With r2SCAN, we obtain for Tb2Tl (space group Pmmn) a density of states at the Fermi energy of 0.45 per eV per atom.
Calculations on La3PS2 (space group Immm) with r2SCAN+rVV10 yield a worst-axis resistivity scaling figure of merit ρ0 × λ of 17.7 ×10⁻¹⁶ Ω m².
Calculations on Li2Cr5(PO4)4 (space group P-1) with r2SCAN+U yield an energy above the ground-state hull of 63 meV per atom and a density of 3.35 g/cm3.
With r2SCAN shifted to the HSE06 gap, we obtain for Pr2SbO5F (space group P2_1/c) a refractive index extrapolated to infinite wavelength of 1.95, an optical permittivity ε_opt of 3.81, an index of refraction n for 589 nm light of 1.98, a long-wavelength refractive-index anisotropy of 0.028, a double refraction for 589 nm light of 0.029 and a νd of 46.